r2SCAN predicts that Au₂BaO₄ [Cmmm] has a net magnetic moment μ of 0.00 μB per atom. r2SCAN+rVV10 predicts that OsSbP [P2₁/c] has a net magnetic moment μ of 0.00 μB per atom. r2SCAN predicts that Y₂CaO₃Te [P4₂/mnm] has a net magnetic moment μ of 0.00 μB per atom. r2SCAN+rVV10 gives PtBaAs [P6₃/mmc] a net magnetic moment μ of 0.00 μB per atom. r2SCAN+rVV10 predicts that MgCu₂GeSe₄ [Pc] has a net magnetic moment μ of 0.00 μB per atom. r2SCAN predicts that Rb2ZrF6 [P-3m1] has a net magnetic moment μ of 0.00 μB per atom. r2SCAN+rVV10 gives Mg₂Cs₃Cl₇ [I4/mmm] a net magnetic moment μ of 0.00 μB per atom. r2SCAN gives NaBe₂BO₃F₂ [P2₁] a net magnetic moment μ of 0.00 μB per atom. PBEsol predicts that LuLaPbS₄ [Pnma] has a net magnetic moment μ of 0.00 μB per atom. r2SCAN+rVV10 gives BiYbLi [Pnma] a net magnetic moment μ of 0.00 μB per atom. r2SCAN+rVV10 predicts that La₂C₃ [C2/m] has a net magnetic moment μ of 0.00 μB per atom. r2SCAN+rVV10 gives CdZnTe2 [P-4m2] a net magnetic moment μ of 0.00 μB per atom.